Calculated properties

We ran r2SCAN meta-GGA on O interstitial in amorphous In-Ga-O (In:Ga = 3:1) (site hosting a peroxide anion at net defect charge 0, cation–O distances 2.07 Å (Ga), 2.25 and 2.61 Å (both In) for one atom, 2.05 and 2.19 Å (both In) for the other) (remark: a learned potential made the glass; not checked against measurements, and a related check on crystals missed; a single hole may be bound too weakly; one site in one model; includes a lasting rearrangement of the glass; a lower form of another sort isn't counted) and found that its transition level ε(−/2−) measured down from the CBM is 0.80 eV and its transition level ε(−/2−) measured from the VBM is 0.46 eV.

When O_i defect in amorphous In-Ga-Zn oxide, cation ratio In:Ga:Zn = 4:1:1 (site hosting a peroxide anion at net defect charge 0, cation–O distances 2.01 Å (Zn), 2.21 and 2.65 Å (both In) for one atom, 2.20 and 2.26 Å (both In) for the other) is calculated with HSE06 (relaxed in HSE06) (remark: a learned potential made the glass; not checked against measurements, and a related check on crystals missed; the RPA puts such levels lower in energy; one site in one model; includes a lasting rearrangement of the glass), the transition level ε(0/2−) measured down from the CBM is 0.45 eV.